First-principles data

According to rev-vdW-DF2, AuICl (I-42d, No. 122) has a crystallographic density Dx of 6.59 g/cm^3 and an energy relative to the most stable decomposition products of 9 meV atom⁻¹.
According to r2SCAN meta-GGA, CsF3 (Pnnm) has a crystallographic density Dx of 3.13 g/cm^3, an energy relative to the most stable decomposition products of 23 meV atom⁻¹ and a cohesive energy (E_coh) of 2.38 eV atom⁻¹.
At the DFT (PBE) level, ScOs3B4 (Cmcm) shows a crystallographic density Dx of 12.68 g/cm^3, an energy relative to the most stable decomposition products of 8 meV atom⁻¹, a cohesive energy (E_coh) of 7.24 eV atom⁻¹ and an electronic density of states at the Fermi level N(EF) of 0.22 per eV per atom.
As measured, FeSbO4 (rutile, P42/mnm) has a density of 6 g/cm³ (powder). At the r2SCAN meta-GGA level, FeSbO4 (I41md) shows a crystallographic density Dx of 6.06 g/cm^3, an energy relative to the most stable decomposition products of -78 meV atom⁻¹ and a cohesive energy (E_coh) of 4.70 eV atom⁻¹.
As measured, Mn3O4 (hausmannite, I41/amd) has a density of 4.84 g/cm³ (given as specific gravity). As measured, Mn3O4 (rhombic) has a cohesive energy of 4.7658 eV per atom (0 K). At the r2SCAN meta-GGA level, manganese(II,III) oxide (Cmcm, No. 63) shows a crystallographic density Dx of 5.51 g/cm^3, an energy relative to the most stable decomposition products of 80 meV atom⁻¹, a cohesive energy (E_coh) of 5.01 eV atom⁻¹ and an electronic density of states at the Fermi level N(EF) of 0.29 per eV per atom.
At the r2SCAN+rVV10 level, intermetallic BaCu (P63/mmc, No. 194) shows a crystallographic density Dx of 4.79 g/cm^3, an energy relative to the most stable decomposition products of -14 meV atom⁻¹, a cohesive energy (E_coh) of 3.20 eV atom⁻¹ and an electronic density of states at the Fermi level N(EF) of 0.51 per eV per atom.
At the DFT (PBE) level, intermetallic Li3PrBi2 (P-3m1, No. 164) shows a crystallographic density Dx of 6.66 g/cm^3, an energy relative to the most stable decomposition products of -25 meV atom⁻¹ and an electronic density of states at the Fermi level N(EF) of 0.07 per eV per atom.
At the r2SCAN meta-GGA level, Zr2SnGeTe2 (I4/mmm, No. 139) shows a crystallographic density Dx of 7.48 g/cm^3, an energy relative to the most stable decomposition products of 62 meV atom⁻¹, a cohesive energy (E_coh) of 4.62 eV atom⁻¹ and an electronic density of states at the Fermi level N(EF) of 0.25 per eV per atom.